Calculated properties

## GaAl2N3 (10-10) [P31m], d_slab = 14.1 Å
r²SCAN results
electron affinity: 2.88 eV

## CdGeN2 (110) [I-42d], d_slab = 8.6 Å
vdW-DF-C09 results
electron affinity: 4.56 eV

## NaBeP (100) [P4/nmm], d_slab = 9.4 Å
vdW-DF3-opt1 results
electron affinity: 2.69 eV

## InGa3P3As (11-20) [R3m], d_slab = 4.0 Å
HISS results
electron affinity: 3.48 eV

## Ba4SbBr5 (110) [C2/m], d_slab = 9.5 Å
GGA-PBEsol results
electron affinity: 2.47 eV

## Ga3NPSb (11-20) [P3m1], d_slab = 5.6 Å
HSE results
electron affinity: 4.18 eV

## Rb3RhH6 [Fm-3m], (110) surface, 9.1 Å film
MS0 results
electron affinity: 1.52 eV

## In2PAs [Pmc21], (010) surface, 14.6 Å film
HLE17 results
electron affinity: 5.16 eV

## CdGaSbTe (11-20) [R3m], d_slab = 4.4 Å
GGA-PBEsol results
electron affinity: 3.64 eV

## NaAgC2 (110) [P4/mmm], d_slab = 15.8 Å
PBEsol+D3(BJ) results
electron affinity: 3.88 eV

## Mg3SeTe2 (010) [Cc], d_slab = 6.7 Å
HSEsol results
electron affinity: 3.06 eV

## Zn2AlNO2 (100) [Cmc21], d_slab = 14.2 Å
GGA-PBEsol results
electron affinity: 3.88 eV

## MgSc2MnO6 (11-20) [R-3], d_slab = 7.9 Å
HSE results
electron affinity: 4.03 eV

## Ag2HgSI2 (100) [Cmc21], d_slab = 13.6 Å
LDA results
electron affinity: 4.55 eV

## ScSbSeTe2 [C2/m], two-dimensional crystal, 1-layer
r²SCAN+D3(BJ)+SOC results
electron affinity: 4.19 eV

## Mg3ZnO4 [Cm], (010) surface, 4.9 Å film
HSE results
electron affinity: 2.44 eV

## Na2PdSe2 (100) [Cmc21], d_slab = 3.7 Å
HISS results
electron affinity: 2.47 eV

## Mg2GeO4 (010) [Pbam], d_slab = 4.5 Å
TASK results
electron affinity: 0.89 eV

## InGaPAs [Pmm2], (010) surface, 10.2 Å film
r²SCAN results
electron affinity: 4.07 eV

## Mn2Ga2Se5 [P-3m1], sheet, 2 layers
HSE results
remark: not the ground state; doubtful
electron affinity: 4.05 eV

## ZnTiO3 (010) [Cmc21], d_slab = 13.7 Å
HISS results
electron affinity: 2.98 eV

## Cd4HgSe2Te3 (010) [R3m], d_slab = 9.0 Å
GGA-PBEsol results
electron affinity: 4.15 eV

## Bi2Se2Te, S substituting for Se (3-fold site) in a sheet, 7.14% S
r²SCAN results
remark: doubtful
electron affinity: 4.47 eV

## GaAl2P2Sb (010) [Cm], d_slab = 6.0 Å
HSE12s+SOC results
electron affinity: 4.91 eV